First-principles data

r2SCAN meta-GGA predicts that an interstitial oxygen atom in tetragonal diplatinum silicide has a single-atom oxygen binding energy in the host of -0.73 eV, a V(host + one O atom) − V(host) of 10.0 Å3 and a change in total magnetic moment of the cell on adding one O atom of 0.00 μB. r2SCAN meta-GGA predicts that double perovskite strontium magnesium tungstate [I4/m, No. 87] has an average volume per atom of 12 Å^3/atom. the study of a defect (r²SCAN, against HSE06's band edges) predicts that gallium-site nickel in ordered Ga$_{0.75}$Al$_{0.25}$P [I$\bar{4}$2m, No. 121] has a defect formation energy at mid-gap under the most favorable growth conditions of 1.40 eV and a formation energy of the defect on its preferred site (Fermi level at midgap, most favourable chemical potentials) of 1.39 eV. r2SCAN meta-GGA gives HoNbB$_4$ [Pbam, No. 55] a density of 7.65 g/cm3, an energy relative to the most stable decomposition products of 137 meV/atom and a Fermi-level density of states of 0.14 per eV per atom. r²SCAN+rVV10 predicts that Mg(SH)I [P63mc] has a net spin moment of 0.0 μB per atom. r2SCAN meta-GGA predicts that an interstitial beryllium atom in Sc$_2$Ti$_2$N$_3$ [C2/m, No. 12] has a single-atom beryllium binding energy in the host of -2.14 eV, a V(host + one Be atom) − V(host) of 6.3 Å3 and a change in total magnetic moment of the cell on adding one Be atom of 0.00 μB. r2SCAN meta-GGA predicts that the Ho$_2$TaPt$_9$ (113) surface [P4/mmm, No. 123] (remark: on (113), next to Ho and Pt) has a r²SCAN co-adsorption energy of adjacent H$_2$S fragments of -2.03 eV. r2SCAN meta-GGA gives PbHoCuSe$_3$ [Pnma, No. 62] a formation energy from the elements of -1.2 eV per atom.